* orthorhombic Cu3VS2Te2 (Cmm2, orthorhombic), silver replacing copper (Ag_Cu) (site 2 of 2), site fraction 1/12: r²SCAN energy of substitution 0.4 eV